Computed values

alpha-Al2O3 (space group R-3c), In on Al's site, charge -1, spin 1/2, about C3 symmetry, nucleus: Al with 6 O at 1.82 to 1.99 Å, 3.74 Å from the atom with the most spin, mean of 3 alike by r2SCAN on HSE06 geometries (remark: this charge is never the stable one) -> e²qQ/h of ²⁷Al -3.44 MHz, integrated spin magnetization in the atom's Voronoi volume 0.001 electrons
wurtzite aluminium nitride (space group P6<sub>3</sub>mc), interstitial N, charge +1, spin 1, about Cs symmetry, nucleus: Al with 4 N at 1.90 to 1.91 Å, 2.77 Å from the atom with the most spin by DD-PBE0 on HSE06 geometries -> e²qQ/h of ²⁷Al 1.10 MHz, integrated spin magnetization in the atom's Voronoi volume 0.003 electrons